α-AlF$_3$(01$\bar{1}$2) with one extra AlF$_3$ formula unit, reaction Al(NMe3)* + 3 F* → AlF3(NMe3)(g) at the added Al atom (originally bonded to 5 F), 1.92 nm² surface cell; r2SCAN+rVV10 (remark: not checked against measurements; a state may be metastable); energy to desorb the etch product 2.62 eV
amorphous HfO2 with 6.7 F per nm², reaction Hf(py)2* + 4 F* → Hf vacancy + HfF4(py)2(g) (py = pyridine) at a top Hf atom (originally bonded to 5 F and 1 O), 1.19 nm² cell; r2SCAN+rVV10 (remark: not checked against measurements; a state may be metastable; one patch of a glass that a learned potential made; the surface is metastable, as it has a lower form); energy to desorb the etch product 4.55 eV